1. orthorhombic FeNiB (Pnma), Ga_B center, 12.5% Ga doping: DFT-HSE06 average DOS within approximately ±0.4 eV of the Fermi level 0.215 states/eV per atom, spin polarisation of the electronic states near the Fermi level -28.14 %, total spin magnetic moment of the cell 23.74 μ_B, maximum local spin moment 3.096 μ_B